{"formula": "anatase TiO2", "case": "Ti vacancy, q = -3, S = 1/2, approximately C_2v symmetry", "xc": "PBEsol on HSE06 geometries", "remark": "this charge is never the stable one", "net spin on all the O atoms [electrons]": 1.07, "net spin on all the Ti atoms [electrons]": -0.07}
{"formula": "alpha-quartz SiO2", "case": "O self-interstitial, charge state -1, total spin 1/2, approximate point group C1", "xc": "PBEsol on HSE06 geometries", "net spin on all the O atoms [electrons]": 1.01, "net spin on all the Si atoms [electrons]": -0.01}
{"formula": "cubic Y2O3", "sg": "Ia-3", "case": "vacancy of Y, charge -2, spin 1/2, on the Y site with 6 O at a mean 2.28 Å, about C1 symmetry", "xc": "DD-PBE0 on HSE06 geometries", "remark": "this charge is never the stable one", "net spin on all the O atoms [electrons]": 1.02, "net spin on all the Y atoms [electrons]": -0.02}
{"formula": "m-ZrO2", "case": "O self-interstitial, charge state +1, total spin 1/2, approximate point group C1", "xc": "hybrid DFT (HSE06)", "remark": "this charge is never the stable one", "net spin on all the O atoms [electrons]": 1.03, "net spin on all the Zr atoms [electrons]": -0.03}
{"formula": "wurtzite ZnO", "sg": "P63mc", "case": "Ru on Zn's site, charge +3, spin 1/2, about Cs symmetry", "xc": "hybrid DFT (HSE06)", "net spin on all the O atoms [electrons]": 0.26, "net spin on all the Ru atoms [electrons]": 0.72, "net spin on all the Zn atoms [electrons]": 0.02}
{"formula": "antiferrodistortive SrTiO3", "case": "Ti vacancy, charge state -3, total spin 1/2, approximate point group C1", "xc": "DD-PBE0 on HSE06 geometries", "remark": "this charge is never the stable one; some of the distortion may be the host's own", "net spin on all the O atoms [electrons]": 1.05, "net spin on all the Sr atoms [electrons]": -0.01, "net spin on all the Ti atoms [electrons]": -0.04}
{"formula": "diamond cubic Si", "case": "substitutional Pt dopant next to an O interstitial defect, net charge +1, electron spin 1/2, roughly Cs local symmetry", "xc": "hybrid DFT (HSE06)", "remark": "probably depends on the cell's size", "net spin on all the O atoms [electrons]": 0.01, "net spin on all the Pt atoms [electrons]": 0.16, "net spin on all the Si atoms [electrons]": 0.83}